An O atom (bonded to H and C; donating an H bond to O) of intact adsorbed acetylacetone (enol) on hydroxylated (1-102) surface of α-Al2O3 with OH coverages of 4.1 nm⁻² (terminal) and 4.1 nm⁻² (bridging) (coverage 0.82 per nm²) was studied in r2SCAN+rVV10 (remark: at best metastable, as a reacted form is lower), where its bond length O-H equals 1.03 Å, its bond length O-C equals 1.30 Å, its hydrogen-bond length from H to its acceptor (donated to O) equals 1.59 Å and its height above the adsorbate-free surface's top heavy atom equals 1.1 Å.